First-principles data

We ran HSE06 ΔSCF on r2SCAN+rVV10 geometries on a surface O atom (bonded to Si, and to Al of the adsorbate; 0.4 Å below the adsorbate-free surface's top heavy atom) beside the adsorbed product of the step Al-O-H* + HfCl4 → Al-O-HfCl3* + HCl (earlier: AlMe3 monomer binds at O-H and loses Me as CH4, then H2O replaces the grafted group's Me with OH, releasing CH4 (twice)) on low-cristobalite SiO2 (101) facet terminated by single silanols at 4.9/nm² (coverage 0.61 per nm²) (remark: its lab check passed, but had no case like this; the product may have lower forms) and found that its O 1s XPS peak position on a binding-energy scale zeroed at the adsorbate-free surface's vacuum level and calibrated with one measured line is 536.89 eV and its XPS chemical shift of O 1s from the substrate component is -1.06 eV.

When an O atom (in C10H14IrO4; bonded to C and Ir; O-C 1.28 Å, O-Ir 1.99 Å; one of 2 alike) of the adsorbed product of the step O-H* + Ir(acac)3 → O-Ir(acac)2* + Hacac on hydroxyl-terminated α-Al2O3(0001) at a bridging OH coverage of 15.3 nm⁻² (coverage 0.73 per nm²) is calculated with PBEsol ΔSCF on r2SCAN+rVV10 geometries (remark: its lab check passed, but had no case like this; the product may have lower forms), the O 1s XPS peak position on a binding-energy scale zeroed at the adsorbate-free surface's vacuum level and calibrated with one measured line is 536.47 eV and the XPS chemical shift of O 1s from the substrate component is 2.13 eV.